{"compound": "self-trapped-hole peroxide state (q = +2) in a-In-Ga-Zn-O with In:Ga:Zn = 1:3:6", "system": "on atoms within a few Å of an O site at the top of the valence band, originally bonded to Zn at 1.96 Å, Zn at 1.96 Å, Zn at 2.02 Å, Zn at 2.04 Å, Fermi level at the conduction band minimum, against the perfect film", "method": "DFT-HSE06", "remark": "a learned potential made the glass; not checked against measurements, and a related check on crystals missed; one site in one model", "defect formation energy, q = +2 [eV]": 3.41}
{"compound": "Ir(CH2CHCH)(CO)3_ads on iridium (111)", "method": "optB88-vdW//rev-vdW-DF2", "remark": "the same calculation in rev-vdW-DF2 missed its lab check; some starts fell apart, so it may be short-lived", "formation energy relative to Ir(s), CH4(g), H2O(g) and H2(g) [eV]": 6.11}
{"compound": "CoCp adsorbed on Al/Co-terminated CoAl(110)", "method": "RPBE//rev-vdW-DF2", "remark": "the same calculation in rev-vdW-DF2 missed its lab check; may include the slab's own magnetism", "formation energy relative to Co(s), CH4(g) and H2(g) [eV]": 5.98}
{"compound": "Rh(c-CCHCHCHCH)(C2H4)2 adsorbate on the (211) facet of Rh", "method": "rev-vdW-DF2", "remark": "this method missed its lab check", "formation energy relative to Rh(s), CH4(g) and H2(g) [eV]": 6.57}
{"compound": "O_i defect in amorphous In-Zn oxide, cation ratio In:Zn = 2:1", "system": "at a site where it rests at charge 0 as a peroxide ion, with O bonded to In at 2.07 Å, In at 2.37 Å, and O bonded to Zn at 2.02 Å, In at 2.26 Å, In at 2.28 Å, Fermi level at the conduction band minimum, against ½O2", "method": "DD-PBE0", "remark": "a learned potential made the glass; not checked against measurements, and a related check on crystals missed; one site in one model", "defect formation energy, q = 0 [eV]": 1.04}
{"compound": "PO adsorbed on Co/Si-terminated CoSi(100)", "method": "optB88-vdW//rev-vdW-DF2", "remark": "the same calculation in rev-vdW-DF2 missed its lab check", "formation energy E_f with respect to gaseous H2O, PH3 and H2 [eV]": -1.20}
{"compound": "H interstitial near the amorphous HfO2/amorphous Al2O3 interface", "system": "4.5 Å inside a-HfO2 from interface 2, coordinated by 1 O (q = +1) or 2 Hf (q = -1), E_F = E_V of a-HfO2, H2 molecule reference", "method": "HISS", "remark": "one site in one model; the H stays a proton, with its electrons on the stack's own atoms; not checked against measurements", "formation energy (q = 0) [eV]": 1.84}
{"compound": "CH2CHC(O)CHCCHC_ads on nickel (111)", "method": "rev-vdW-DF2", "remark": "this method missed its lab check", "formation energy E_f with respect to gaseous CH4, H2O and H2 [eV]": 7.76}
{"compound": "a-In-Ga-Zn-O (In:Ga:Zn = 4:1:1) containing an O_i defect", "system": "site relaxing to a peroxide at q = 0, first O: d(O–Zn) = 2.04 Å, d(O–In) = 2.20, 2.46 Å, second O: d(O–In) = 2.10, 2.35 Å, E_F = E_CBM, μ_O = ½E(O2)", "method": "DFT-r2SCAN", "remark": "a learned potential made the glass; not checked against measurements, and a related check on crystals missed; one site in one model", "defect formation energy, q = 0 [eV]": 0.82, "defect formation energy, q = -2 [eV]": -0.35}
{"compound": "SiI on a tetragonal MoSi2(110) surface terminated by both Mo and Si atoms", "method": "rev-vdW-DF2", "remark": "this method missed its lab check", "formation energy E_f with respect to gaseous SiH4, HI and H2 [eV]": -1.94}
{"compound": "COOH_ads on molybdenum (111)", "method": "rev-vdW-DF2", "remark": "this method missed its lab check", "formation energy E_f with respect to gaseous H2O, CH4 and H2 [eV]": 0.48}
{"compound": "single N2 molecule in an interstitial position in amorphous In2O3", "system": "adjacent to a void, where the charge 0 state is an N2 molecule with no metal bound to either N, Fermi energy at the conduction band edge, relative to gaseous N2", "method": "DFT-r2SCAN", "remark": "a learned potential made the glass; not checked against measurements; without dispersion; one site in one model", "defect formation energy, q = 0 [eV]": 0.75}
{"compound": "CH3CH2CH2C adsorbed on C49 TiSi2(021) with Si termination (a < c < b setting)", "method": "r2SCAN+rVV10//rev-vdW-DF2", "remark": "the same calculation in rev-vdW-DF2 missed its lab check", "formation energy with CH4(g) and H2(g) as reference states [eV]": 2.78}
{"compound": "O-site F dopant in amorphous InGaZnO (In/Ga/Zn = 2/1/3)", "system": "O site, original bond lengths 1.89 Å (Ga), 2.09 Å (In), 2.19 Å (In), Fermi energy at the CBM, relative to ½F2 and ½O2", "method": "DD-PBE0", "remark": "a learned potential made the glass; not checked against measurements; one site in one model; may include the glass's own relaxation", "defect formation energy, q = -1 [eV]": 0.64}
{"compound": "interstitial F in amorphous Ga-Zn oxide (Ga:Zn = 5:1)", "system": "at a site where it rests at charge -1 as a fluoride ion, with F bonded to Ga at 1.95 Å, Ga at 2.08 Å, Ga at 2.28 Å, Fermi level at the conduction band minimum, against ½F2", "method": "DD-PBE0", "remark": "a learned potential made the glass; not checked against measurements; one site in one model", "defect formation energy, q = -1 [eV]": -4.21}
{"compound": "N on O's site in amorphous In-Ga oxide (In:Ga = 3:1)", "system": "at an O site originally bonded to Ga at 1.93 Å, Ga at 1.93 Å, In at 2.13 Å, Fermi level at the conduction band minimum, against ½N2 and ½O2", "method": "DFT-HSE06", "remark": "a learned potential made the glass; not checked against measurements, and a related check on crystals missed; one site in one model", "defect formation energy, q = +1 [eV]": 4.59, "defect formation energy, q = -1 [eV]": 3.87}